According to BSE on r²SCAN, OF2 (Imm2) has a linear dichroism of the O K edge of 24.07 Mb and a depth of the O K edge's first peak under the conduction band by the Bethe-Salpeter equation of 8.4 eV.